[DFT (PBEsol)] As7Ga2In6Sb (space group Cm), Sb_In[0] defect (site 3 of 6), 48-atom cell (remark: doubtful): total spin magnetic moment of the cell = 0.338 μ_B, largest on-site spin moment = 0.030 μ_B
[DFT (PBEsol)] CdMg2Se5Zn2 (space group I-4m2): calculated width of the largest electronic gap close to E_F = 1.362 eV, calculated HOMO-LUMO energy gap ΔE_HL = 1.362 eV
[SevenNet-l3i5+D3(BJ) (machine-learned potential)] La4OSSe4 (space group Amm2): formation energy per atom = -2.34 eV atom⁻¹
[MACE-MPA-0 (machine-learned potential)] CoNi2Te2(010) surface (space group Ibam), 5.2 Å film: specific surface energy = 0.13 J/m2
[RPA@r2SCAN] NiPdTi2 (space group Pm) (remark: doubtful: it includes the strain energy of another functional's geometry): mixing energy relative to NiTi and PdTi in the P21/m structure = 34.17 meV/atom
[DFT-LDA] GePt2 (space group I4/mmm), Sb_Ge defect, 1 in 8 (remark: doubtful: it includes the strain energy of another functional's geometry): substitution energy = 0.68 eV
[HSE06 hybrid DFT] KCr5S8 (space group C2/m), neutral S vacancy (site 2 of 4), 28-atom cell, from the pure elements (remark: not the ground state; doubtful: it includes the strain energy of another functional's geometry): energy of formation = 3.69 eV
[DFT (PBEsol)] Al2OY4(100) surface (space group I4/mmm), 11.4 Å film: DOS near E_F (about ±0.2 eV) = 0.828 states/eV per atom
[HSE06 hybrid DFT] Ge9C (space group Cm), neutral H interstitial, 30-atom cell, Ge-rich (remark: doubtful: it includes the strain energy of another functional's geometry): energy of formation = -0.71 eV
[OFR2] MgScZr (space group P4/nmm): DOS near E_F (about ±0.4 eV) = 0.968 states/eV per atom
[r2SCAN meta-GGA] Al2AsB2N3(010) surface (space group Cm), 6.6 Å film: electron affinity (EA) = 3.34 eV
[r2SCAN meta-GGA] La3AuAl3 (space group C2/m), neutral La vacancy (next to 5 Al, 4 Au and 2 La), 42-atom cell: DOS near E_F (about ±0.4 eV) = 0.646 states/eV per atom